r2SCAN+rVV10 gives Cs2NiCl6 in Fm-3m a density of 3.52 g/cm³, an energy above competing phases of 3 meV/atom and a cohesive energy of 3.12 eV/atom.

DFT-PBE predicts that NpNi2Si2 in I4/mmm has a density of 9.11 g/cm³, an energy above competing phases of -55 meV/atom, a cohesive energy of 5.33 eV/atom and a states at Fermi level of 1.33 per eV per atom.

r2SCAN+U predicts that NiFeReO₆ in #102 has a density of 6.94 g/cm³.

r2SCAN+U gives Li₃Mn₂OsO₆ in #12 a density of 5.85 g/cm³ and an energy above competing phases of 83 meV/atom.

DFT-PBE predicts that Na₃BiO₃ in #160 has a density of 4.59 g/cm³, an energy above competing phases of 83 meV/atom and a cohesive energy of 3.50 eV/atom.

r2SCAN+D4 predicts that P2BrCl7 in P21 has a density of 2.24 g/cm³.

r2SCAN+rVV10 predicts that Na₃MoCl₆ in #193 has a density of 2.36 g/cm³, an energy above competing phases of 18 meV/atom and a cohesive energy of 3.50 eV/atom.

DFT-PBE gives NbNiB₂ in #62 a density of 7.42 g/cm³, an energy above competing phases of -44 meV/atom, a cohesive energy of 6.70 eV/atom and a states at Fermi level of 0.26 per eV per atom.

r2SCAN+U predicts that inverse spinel CuFe₂O₄ in #74 has a density of 5.35 g/cm³ and an energy above competing phases of 42 meV/atom. In the lab, CuFe2O4 (spinel) shows a density of 5.42 g/cm³ (293 K).

DFT (r2SCAN) gives K₂NiAs₂ in #63 a density of 3.61 g/cm³, an energy above competing phases of -26 meV/atom and a cohesive energy of 2.95 eV/atom.

DFT (r2SCAN) predicts that Fe2RhSi in F-43m has a density of 8.39 g/cm³, an energy above competing phases of 33 meV/atom, a cohesive energy of 5.27 eV/atom and a states at Fermi level of 0.37 per eV per atom.

DFT (r2SCAN) predicts that Cs₃TlMo₂O₈ in #164 has a density of 4.84 g/cm³, an energy above competing phases of 43 meV/atom and a cohesive energy of 4.82 eV/atom.

r2SCAN+U gives Li₅Fe₃O₈ in #22 a density of 3.96 g/cm³, an energy above competing phases of 21 meV/atom and a states at Fermi level of 0.08 per eV per atom.

r2SCAN+U gives BaCa₂TiO₅ in #140 a density of 4.38 g/cm³ and an energy above competing phases of 107 meV/atom.

DFT-PBE gives BaRhO₃ in #62 a density of 6.39 g/cm³, a cohesive energy of 5.06 eV/atom and a states at Fermi level of 0.72 per eV per atom.

DFT (r2SCAN) gives Na₃ScF₆ in #14 a density of 2.93 g/cm³ and a cohesive energy of 4.77 eV/atom. Measurements on it find a density of 2.87 g/cm³ (β, X-ray density, X-ray diffraction).